Crystal	System	Functional	Remark	Binding energy to a neighbouring Ta vacancy (positive if they attract) [eV]	Activation energy of the vacancy hop relative to Ta's own (barrier difference less binding) [eV]
B on Ta's site in amorphous Ta4N5	mean over sites	r2SCAN meta-GGA	not checked against measurements; a learned potential made the glass; some hops differ from the host atom's; only 1 site gave a value; sites were chosen for an easy hop of the host's atom	0.26	-0.29